First-principles data

ScSiB in I4₁md, No. 109
functional: PBEsol, at 300 K with vibrations
volume at 300 K with vibrations by PBEsol: 12.73 Å³ per atom

Zr₅Sb₃As in P6₃/mcm, No. 193
functional: PBEsol, at 300 K with vibrations
volume at 300 K with vibrations by PBEsol: 20.84 Å³ per atom

Th2CO in R-3m
functional: PBEsol, at 300 K with vibrations
volume at 300 K with vibrations by PBEsol: 17.39 Å³ per atom

ThB2 in P6/mmm
functional: PBEsol, at 300 K with vibrations
volume at 300 K with vibrations by PBEsol: 13.31 Å³ per atom

AlB2-type NbB₂
functional: PBEsol, at 300 K with vibrations
volume at 300 K with vibrations by PBEsol: 9.19 Å³ per atom

Zr4RuOsSi4 in Cm
functional: PBEsol, at 300 K with vibrations
volume at 300 K with vibrations by PBEsol: 16.81 Å³ per atom

DyCoIn₅ in P4/mmm, No. 123
functional: PBEsol, at 300 K with vibrations
volume at 300 K with vibrations by PBEsol: 21.64 Å³ per atom

CaPtAs in P6₃/mmc, No. 194
functional: PBEsol, at 300 K with vibrations
volume at 300 K with vibrations by PBEsol: 21.20 Å³ per atom

PrPd₂Hg₄Tl₃ in I4/mmm, No. 139
functional: PBEsol, at 300 K with vibrations
volume at 300 K with vibrations by PBEsol: 24.01 Å³ per atom

Gd₃B₂N₃ in Cmmm, No. 65
functional: PBEsol, at 300 K with vibrations
volume at 300 K with vibrations by PBEsol: 12.80 Å³ per atom

NdRu2B2 in Fddd
functional: PBEsol, at 300 K with vibrations
volume at 300 K with vibrations by PBEsol: 14.62 Å³ per atom

EuHfZr₂N₄ in R3m, No. 160
functional: PBEsol, at 300 K with vibrations
volume at 300 K with vibrations by PBEsol: 12.61 Å³ per atom

ZnNi4O5 in I4/m
functional: PBEsol, at 300 K with vibrations
volume at 300 K with vibrations by PBEsol: 9.06 Å³ per atom

YAu₂Si₂ in I4/mmm, No. 139
functional: PBEsol, at 300 K with vibrations
volume at 300 K with vibrations by PBEsol: 18.24 Å³ per atom

ScZrN₂ in R3̄m, No. 166
functional: PBEsol, at 300 K with vibrations
volume at 300 K with vibrations by PBEsol: 11.57 Å³ per atom

Li₄Ni₃Zn₃ in R3m, No. 160
functional: PBEsol, at 300 K with vibrations
volume at 300 K with vibrations by PBEsol: 12.21 Å³ per atom

InSnP in P3m1
functional: PBEsol, at 300 K with vibrations
volume at 300 K with vibrations by PBEsol: 28.66 Å³ per atom

Ba7Sr in Im-3m
functional: PBEsol, at 300 K with vibrations
volume at 300 K with vibrations by PBEsol: 58.17 Å³ per atom

ordered Y₂Se₁.₅S₁.₅ in R32, No. 155
functional: PBEsol, at 300 K with vibrations
volume at 300 K with vibrations by PBEsol: 26.43 Å³ per atom

ThAl₃ in P6₃/mmc, No. 194
functional: PBEsol, at 300 K with vibrations
volume at 300 K with vibrations by PBEsol: 20.99 Å³ per atom

Cu₂HgIn₃ in Pmma, No. 51
functional: PBEsol, at 300 K with vibrations
volume at 300 K with vibrations by PBEsol: 20.57 Å³ per atom

MgPd₅As in P4/mmm, No. 123
functional: PBEsol, at 300 K with vibrations
volume at 300 K with vibrations by PBEsol: 15.60 Å³ per atom

La₃AlO in Pm3̄m, No. 221
functional: PBEsol, at 300 K with vibrations
volume at 300 K with vibrations by PBEsol: 24.78 Å³ per atom

LiHo₂Al in Fm3̄m, No. 225
functional: PBEsol, at 300 K with vibrations
volume at 300 K with vibrations by PBEsol: 23.22 Å³ per atom

Hf3Zr3IrAl2 in P-62m
functional: PBEsol, at 300 K with vibrations
volume at 300 K with vibrations by PBEsol: 20.11 Å³ per atom

Zn₅Al in Cmmm, No. 65
functional: PBEsol, at 300 K with vibrations
volume at 300 K with vibrations by PBEsol: 14.95 Å³ per atom

Heusler HoPd₂Pb
functional: PBEsol, at 300 K with vibrations
volume at 300 K with vibrations by PBEsol: 19.60 Å³ per atom

Mo₅GaGe₂ in I4/mcm, No. 140
functional: PBEsol, at 300 K with vibrations
volume at 300 K with vibrations by PBEsol: 14.90 Å³ per atom

SmBN₂ in R3̄m, No. 166
functional: PBEsol, at 300 K with vibrations
volume at 300 K with vibrations by PBEsol: 15.03 Å³ per atom

LaYAu in Pnma, No. 62
functional: PBEsol, at 300 K with vibrations
volume at 300 K with vibrations by PBEsol: 27.91 Å³ per atom

Th₄Ge₃ in I4̄3d, No. 220
functional: PBEsol, at 300 K with vibrations
volume at 300 K with vibrations by PBEsol: 26.13 Å³ per atom

LaB2C4 in Pmma
functional: PBEsol, at 300 K with vibrations
volume at 300 K with vibrations by PBEsol: 11.35 Å³ per atom